First-principles data

We ran HSE on a rhenium atom occupying an aluminum lattice site in α-Al2O3 (lowest-energy configuration for each charge state) (remark: the supercell may bias an open shell's anisotropy; not checked against measurements) and found that its (+1/0) charge transition level above the VBM at -1.5% hydrostatic volume change is 4.762 eV, its (+1/0) charge transition level above the VBM at +1.5% hydrostatic volume change is 4.739 eV, its ε(+1/0) − E_VBM at -2% biaxial (001) strain is 4.697 eV, its ε(+1/0) − E_VBM at +2% biaxial (001) strain is 4.562 eV, its Fermi level above E_V at which the stable charge state changes between +1 and 0, for the lowest-energy defect orientation at -1% strain under uniaxial stress along [100] is 4.732 eV and its Fermi level above E_V at which the stable charge state changes between +1 and 0, for the lowest-energy defect orientation at +1% strain under uniaxial stress along [100] is 4.710 eV.
When Mg on Ga's site next to O on As's site in zinc-blende GaAs (F-43m) (in its lowest form at each charge) is calculated with HSE, the (-1/-2) charge transition level above the VBM at -1.5% hydrostatic volume change is 1.242 eV, the ε(-1/-2) − E_VBM at -2% (001) biaxial strain, lowest-energy orientation is 1.084 eV and the Fermi level above E_V at which the stable charge state changes between -1 and -2, for the lowest-energy defect orientation at -1% strain under uniaxial stress along [110] is 1.179 eV.
We ran HSE on a nitrogen atom occupying an oxygen lattice site next to a hafnium atom occupying a germanium lattice site in α-quartz GeO2 (P3121) (lowest-energy configuration for each charge state) (remark: the pair may not be bound; the supercell may bias an open shell's anisotropy; not checked against measurements) and found that its (+1/0) charge transition level above the VBM at -1.5% hydrostatic volume change is 2.164 eV, its (+1/0) charge transition level above the VBM at +1.5% hydrostatic volume change is 2.103 eV, its ε(+1/0) − E_VBM at -2% biaxial (001) strain is 2.177 eV, its ε(+1/0) − E_VBM at +2% biaxial (001) strain is 2.067 eV, its Fermi level above E_V at which the stable charge state changes between +1 and 0, for the lowest-energy defect orientation at -1% strain under uniaxial stress along [100] is 2.168 eV and its Fermi level above E_V at which the stable charge state changes between +1 and 0, for the lowest-energy defect orientation at +1% strain under uniaxial stress along [100] is 2.152 eV.
When a silicon-on-carbon antisite next to a fluorine atom occupying a carbon lattice site in 4H-SiC (lowest-energy configuration for each charge state) is calculated with HSE (remark: not checked against measurements), the (+3/+1) charge transition level above the VBM at -1.5% hydrostatic volume change is 0.464 eV, the (+3/+1) charge transition level above the VBM at +1.5% hydrostatic volume change is 0.514 eV, the ε(+3/+1) − E_VBM at -2% biaxial (001) strain is 0.299 eV, the ε(+3/+1) − E_VBM at +2% biaxial (001) strain is 0.485 eV, the Fermi level above E_V at which the stable charge state changes between +3 and +1, for the lowest-energy defect orientation at -1% strain under uniaxial stress along [100] is 0.350 eV and the Fermi level above E_V at which the stable charge state changes between +3 and +1, for the lowest-energy defect orientation at +1% strain under uniaxial stress along [100] is 0.448 eV.